Calculated properties

Crystal; Space group; System; Theory; Remark; Result
Pb3 S2 Se1; #71; (100) facet, 4.2 Å film; hybrid DFT (HSE06); -; computed band gap 2.3 eV
F1 Tl1; #59; (010) facet, 17.8 Å film; hybrid DFT (HSE06); -; "mean distance to the closest neighbouring atom 2.509 Å; z_max − z_min of the slab's atomic positions 15.21 Å; shortest interatomic distance 2.461 Å"
Ta3Te4; P63/m; -; HISS; -; mean density of states in a window of roughly ±0.4 eV centred on EF 0.250 states/eV per atom
Al3 In1 N6 Sc2; #164; neutral N interstitial (N_i), 48-atom cell, from the pure elements; DFT (r2SCAN); -; formation energy E_f 4.4 eV
B1 Pt2 Rh1; #59; (100) facet, 8.3 Å film; hybrid DFT (HSE06); -; computed band gap 0.0 eV
URuGa5; P4/mmm; Au substituting for Ru, 25% Au; DFT (PBEsol); "not the ground state; doubtful"; "mean density of states in a window of roughly ±0.4 eV centred on EF 0.877 states/eV per atom; largest atomic spin magnetic moment 0.002 μB; spin polarization ratio near the Fermi energy -0.37 %"
Ca4La; R-3m; -; DFT (PBEsol); -; "elastic stiffness constant C33 35.38 GPa; elastic stiffness constant C44 9.48 GPa; Poisson's ratio (Voigt–Reuss–Hill average) 0.294; longitudinal acoustic velocity (polycrystalline average) 3.561 km s⁻¹; polycrystalline transverse sound velocity 1.922 km s⁻¹; Debye temperature derived from elastic moduli 188.6 K"
Ru6NiAl7; R-3; Zn substituting for Al (next to 1 Ni and 7 Ru), 1 in 14; DFT (r2SCAN); -; mean density of states in a window of roughly ±0.4 eV centred on EF 0.678 states/eV per atom
Ba1 O8 P2 Si1; #12; S-for-O substitution (SO) (4-fold site), 1 in 24; DFT (r2SCAN); -; "computed largest gap near EF 5.641 eV; computed energy gap between occupied and unoccupied states 5.641 eV"
Co1 Ni1 Si3 Ta1; #160; Au-for-Co substitution (AuCo), 1 in 4; SG4; doubtful: the average over energy may be far from the value at the Fermi level itself, and can even change the other way; mean density of states in a window of roughly ±0.4 eV centred on EF 0.364 states/eV per atom
TiVO4; I41md; (100) surface, 9.7 Å film; HISS; -; ionization potential (IP) 6.3 eV
Nb1 Ti2; -; (001)-cut slab, about 13 Å thick, with Zr for the outermost Ti; DFT (PBEsol); -; mean density of states in a window of roughly ±0.2 eV centred on EF 1.557 states/eV per atom
Bi2 O9 Si3; #176; -; SCAN+rVV10; -; "computed largest gap near EF 4.029 eV; computed energy gap between occupied and unoccupied states 4.029 eV"
As1 Hf2 S7 Ti1 Zr1; #1; close pair; r2SCAN+D3(BJ); -; "cell parameter a 7.242 Å; b-axis lattice constant 7.270 Å; c-axis length 11.73 Å; d_min(As–As) 2.418 Å"
Al1 In1 N4 Sc2; #65; neutral N monovacancy (VN) (next to 2 Al, 2 In and 2 Sc), 48-atom cell, from the pure elements; hybrid DFT (HSE06); doubtful: it includes the strain energy of another functional's geometry; formation energy E_f 2.7 eV
Ti2Ge; I4/mcm; Al substituting for Ge, 1 in 8; HISS; -; mean density of states in a window of roughly ±0.4 eV centred on EF 0.369 states/eV per atom
Nb1 O8 Ta1 Y2; #1; F-for-O substitution (FO) (site 3 of 8), 1 in 24; DFT (r2SCAN); -; "cell parameter a 3.988 Å; b-axis lattice constant 7.028 Å; c-axis length 7.157 Å; mean shortest interatomic distance from the doping site 2.074 Å; ΔV_atom/V_atom 0.490 %"
Ge2 Hf2 Nb1 Ta1; #71; (100) facet, 7.6 Å film; hybrid DFT (HSE06); -; computed band gap 0.0 eV
K1 La1 Na1 Nb1 O5; #129; Ru-for-Nb substitution (RuNb), 1 in 4; hybrid DFT (HSE06); doubtful: differences from other cells or methods may come from unequal k-meshes, smearings or other settings; largest atomic spin magnetic moment 1.633 μB
Mg5 Ta2 Zr2; #71; -; DFT (PBEsol); -; B0 67 GPa
Al1 Ni5 Pt6; #12; (100) facet, 12.9 Å film; DFT (r2SCAN); doubtful: it includes the strain energy of another functional's geometry; surface formation energy 1.7 J/m^2
Cu3PSe4; I-42m; Mo substituting for P, 1 in 5; MACE-MPA-0 (machine-learned potential); -; substitutional energy -0.2 eV
6H-Ba3CaRu2O9; -; Mo-for-Ru substitution (MoRu), 1 in 4; r2SCAN+rVV10; "not the ground state; doubtful: it includes the strain energy of another functional's geometry"; substitutional energy -4.2 eV
As3 Ca6 O2; #139; neutral As monovacancy (VAs) (8-fold site), 33-atom cell; r2SCAN+SOC; -; mean density of states in a window of roughly ±0.4 eV centred on EF 0.078 states/eV per atom